With r2SCAN meta-GGA, we obtain for Ca2Ir12P7 (P-3) a g(E_F) of 0.51 per eV per atom. With r2SCAN meta-GGA, we obtain for Fe3RhO (Pm-3m) a g(E_F) of 0.82 per eV per atom.